Calculated properties

Task: estimate the hybrid DFT (HSE06) result for Au$_5$Pd$_2$Mg [Pbam].
Answer: near-Fermi-level density of states (DOS, window half-width ≈ 0.4 eV) 0.214 states/eV per atom

Q: What does DFT (LDA) give for a (100)-oriented surface of Al$_2$ZnW [I-4m2] (5.5 Å thin film)?
A: The vacuum work function is 4.67 eV.

Task: estimate the HSE12 result for a (100)-oriented surface of YLaBC$_2$ [I4mm] (7.5 Å thin film).
Answer: electron affinity χ 3.66 eV

Task: estimate the HISS result for the (110) surface of TaMn2Si [Fm-3m] (8.2 Å film).
Answer: net magnetization 0.75 μB/atom

Q: What does r2SCAN+rVV10 give for a neutral tantalum vacancy (V$_{Ta}$) in TaFeBa$_2$O$_6$ [Fm-3m] (40 atoms per supercell) (remark: not the ground state)?
A: The computed width of the largest electronic gap close to E$_F$ is 0.431 eV and the computed energy gap between occupied and unoccupied states is 0.000 eV.

Task: estimate the hybrid DFT (HSE06) result for a neutral hafnium-on-cadmium antisite (Hf$_{Cd}$) (site 3 of 3) in HfGa$_2$Cd$_3$O$_8$ [Cm] (28 atoms per supercell).
Answer: computed width of the largest electronic gap close to E$_F$ 1.882 eV and computed energy gap between occupied and unoccupied states 0.996 eV

Q: What does rVV10 give for a chromium-on-tantalum substitution (Cr$_{Ta}$) (site 1 of 2) in 6R-TaS$_2$ [R3m] (1 out of 8)?
A: The substitution energy E$_{sub}$ is 0.96 eV.

Task: estimate the SevenNet-l3i5+D3(BJ) (machine-learned potential) result for a nanosheet of Mn$_2$PbI$_6$ [C2/m] (thickness 1 layer).
Answer: heat of formation -0.75 eV atom⁻¹

Task: estimate the PET-OMat-S (machine-learned potential) result for ordered Sc$_{0.5}$In$_{0.25}$Al$_{0.25}$N [P4mm].
Answer: heat of formation -1.12 eV atom⁻¹

Task: estimate the MS1 result for a neutral S vacancy (site 1 of 5) in W3MoS5Te3 [P3m1] (36-atom cell, from the pure elements) (remark: doubtful: it includes the strain energy of another functional's geometry).
Answer: formation enthalpy 3.40 eV

Task: estimate the DFT (LDA) result for W$_2$B [I4/mcm].
Answer: near-Fermi-level density of states (DOS, window half-width ≈ 0.4 eV) 0.559 states/eV per atom

Q: What does DFT (PBEsol) give for a tellurium-on-antimony substitution (Te$_{Sb}$) in ordered GaP$_{0.75}$Sb$_{0.25}$ [Amm2] (1 out of 4)?
A: The substitution energy E$_{sub}$ is 0.17 eV.

Q: What does DFT (PBEsol) give for a lead-on-silver substitution (Pb$_{Ag}$) in SnAg$_2$BeTe$_4$ [I-42m] (1 out of 8)?
A: The substitution energy E$_{sub}$ is 0.49 eV.

Q: What does r2SCAN+rVV10 give for a neutral Al-on-Ti antisite in TiNbCo4Al2 [P-4m2] (32-atom cell)?
A: The near-Fermi-level density of states (DOS, window half-width ≈ 0.4 eV) is 0.716 states/eV per atom.

Q: What does hybrid DFT (HSE06) give for a neutral silicon vacancy (V$_{Si}$) in Ge$_{11}$Si [R3] (48-atom cell, Si-rich growth conditions) (remark: doubtful: it includes the strain energy of another functional's geometry)?
A: The formation enthalpy is 3.02 eV.

Q: What does DFT (r2SCAN) give for Ta2WMoSe8 [P1]?
A: The near-Fermi-level density of states (DOS, window half-width ≈ 0.4 eV) is 0.455 states/eV per atom.

Task: estimate the mBEEF result for Zn$_2$SeO$_3$ [Pn-3m] (remark: doubtful: the cell and its end members may not have kept one structure).
Answer: mixing energy relative to ZnO$_2$ and ZnSe$_2$ in the Fm-3m structure 133.7 meV per atom

Q: What does DFT (r2SCAN) give for the (100) surface of Ga2AsSb [Pmn21] (6.2 Å film)?
A: The VBM depth below vacuum is 5.03 eV.

Q: What does r2SCAN+SOC give for V3Mo2 [R-3m]?
A: The V/N is 14.1 A^3/atom.

Q: What does DFT (r2SCAN) give for Ga$_5$Ir$_6$Hf [Immm]?
A: The a is 4.165 angstrom, the unit cell dimension b is 6.686 angstrom and the length of lattice vector c is 12.45 angstrom.

Q: What does hybrid DFT (HSE06) give for the (11-20) surface of K2CuIrH6 [P-3m1] (11.3 Å film)?
A: The surface energy per unit area is 0.32 J m⁻².

Task: estimate the EAM (force field) result for Cu$_4$Ag$_3$ [I4/mmm].
Answer: C$_{44}$ 61.10 GPa, Poisson's ratio from the Hill-averaged bulk and shear moduli 0.373, polycrystalline longitudinal elastic wave velocity v$_l$ 4.226 km/s, transverse acoustic velocity v$_T$ in polycrystalline form 1.899 km/s and elastic Debye temperature θ$_D$ 264.4 K

Q: What does MACE-MPA-0 (machine-learned potential) give for Pd$_5$NiCo$_6$Fe$_3$ [Cm] (remark: doubtful)?
A: The mixing energy relative to FeCo$_2$Ni$_2$ and FeCo$_2$Pd$_2$ in the R3m structure is 10.03 meV per atom.

Q: What does MACE-MPA-0 (machine-learned potential) give for Pt$_7$Pd$_5$Sc$_2$Mg$_2$ [I-42m]?
A: The heat of formation is -0.77 eV atom⁻¹.